Li2Tl (Cmcm) was studied in r2SCAN, where its DOS at the Fermi level (SOC included) equals 0.26 per eV per atom.